We ran PBEsol on the (110) surface of VTaC2 (P4/mmm) (4.3 Å film) and found that its γ_surf is 1.83 J/m².
When the wurtzite beryllium oxide(11-20) surface (8.1 Å thin film) is calculated with SCAN (remark: doubtful: it includes the strain energy of another functional's geometry), the γ_surf is 1.63 J/m².
We ran PET-OMAD-S (machine-learned potential) on the HfMoN2O2(110) surface (C2/m) (11.2 Å thin film) (remark: doubtful: the cells may differ in a second way, such as a distortion that only some of them made, so their differences needn't come from the stated change) and found that its γ_surf is 0.62 J/m².
We ran PBE on the LiCrSSe(11-20) surface (R3m) (5.4 Å thin film) and found that its γ_surf is 0.83 J/m².
We ran PBE on the (100) facet of Rh-Cu-Al compound RhCuAl4 (I422) (9.0 Å thin film) (remark: doubtful: it includes the strain energy of another functional's geometry) and found that its γ_surf is 1.52 J/m².
When the rock-salt hafnium carbide(110) surface (13.0 Å thin film) is calculated with LDA (remark: doubtful: it includes the strain energy of another functional's geometry), the γ_surf is 4.07 J/m². In experiments on HfC (phase not stated), the mean surface energy is 1.825 J/m² (1773 K, multiphase equilibrium).
When the A-type lutetium oxide(10-11) surface (10.9 Å thin film) is calculated with r2SCAN (remark: doubtful: it includes the strain energy of another functional's geometry), the γ_surf is 2.25 J/m².
When the (100) facet of Ru-Rh compound RuRh5 (C2/m) (5.7 Å thin film) is calculated with PBEsol, the γ_surf is 2.70 J/m².